Formula  System  Theory  Remark  Effective correlation energy U (charge -1) [eV]
C interstitial near the nitrided SiO$_{2}$/4H-SiC interface on the polar faces  1.8 Å into the amorphous SiO2 from interface 1, the Si face, (0001), of 4H-SiC against nitrided SiO2, bonded to 1 C + 1 H at charge +2, bonded to 1 C + 2 Si at charge -2  r²SCAN  one site in one model; the defect moves or rebonds away from this site; not converged with the cell's size; the same calculation in HSE06 missed its lab check  0.05